Calculated properties

| formula | system | functional | remark | result |
|---|---|---|---|---|
| a-SiO₂ with 4.1 OH/nm² | reaction O-H* + SiCl4 → O-SiCl3* + HCl (first ligand exchange), slab model with a 1.45 nm² lateral cell | RPBE//r2SCAN+rVV10 | r2SCAN+rVV10 missed its lab check on barriers; one patch of a glass that a learned potential made | activation barrier (from the adsorbed state) 1.16 eV; transition-state energy (relative to the separated reactants) 1.42 eV; reverse barrier (from the adsorbed products) 1.33 eV; overall barrier (largest rise from any state to a later one, desorption included) 1.42 eV |
| dimer-reconstructed Si(100)-(2×1) surface with each dimer atom capped by one H | etch step (*Si)SiF3 + HF(g) + NH3(g) → *SiH + NH3(g) + SiF4(g) (HF breaking the last Si-Si back bond, with NH3 as the proton's relay; once the site has reacted with 2 HF), periodic surface cell, 1.18 nm² in area | RPBE//r2SCAN+rVV10 | r2SCAN+rVV10 missed its lab check on barriers; a higher saddle may lie on the way | activation barrier (from an intermediate) 0.50 eV; transition-state energy (relative to the separated reactants) 0.44 eV; reverse barrier (from the adsorbed products) 1.88 eV; overall barrier (largest rise from any state to a later one, desorption included) 0.90 eV |